Computed values

product complex of the gas-phase reaction Al(CH3CH(CH3)O)(CH3)2 + B(OH)(OSiH3)2 → Al(OB(OSiH3)2)(CH3)2 + CH3CH(CH3)OH, singlet; second reactant: a molecular model of boron's hydroxyl; surface modeled: silica
functional: PBE0-D3(BJ)//ωB97X-D3(BJ)
remark: not checked against measurements
enthalpy at 298 K relative to the separated reactants: -136.4 kJ/mol

substitutional Mg on the Ta site in amorphous Ta2N, arithmetic mean over sites
functional: r2SCAN
remark: not checked against measurements; a learned potential made the glass
substitution energy (against bulk Mg and bulk Ta): 0.77 eV